At the HSE level, Tl3U2NpTe6 [C2/m] shows a calculated direct gap E_g^dir of 1.12 eV.
According to HSE, monoclinic C10H10Br4MnN2 [C2/c, No. 15] has a calculated direct gap E_g^dir of 1.83 eV.
At the HSE level, trigonal CsPbTmBr6 [P312, No. 149] (remark: 4f levels left out) shows a calculated direct gap E_g^dir of 4.94 eV.
At the r²SCAN level, orthorhombic CsBiUO6 [Imma, No. 74] shows a calculated direct gap E_g^dir of 1.41 eV and a calculated fundamental gap including spin–orbit effects of 1.28 eV.
According to HSE, HPOF2 [Pbca] has a calculated direct gap E_g^dir of 9.01 eV and a calculated fundamental gap including spin–orbit effects of 8.99 eV.
At the HSE level, RbPdRhF6 [Imma] shows a calculated direct gap E_g^dir of 3.13 eV.
At the HSE level, trigonal ErInSnCl6 [P312, No. 149] (remark: 4f levels left out) shows a calculated direct gap E_g^dir of 4.08 eV, a calculated fundamental gap including spin–orbit effects of 3.90 eV and a calculated minimum vertical band gap in the presence of SOC of 4.02 eV.
According to r2SCAN+rVV10, triclinic HgGeF5 [P-1, No. 2] has a calculated direct gap E_g^dir of 3.40 eV and a calculated fundamental gap including spin–orbit effects of 2.89 eV.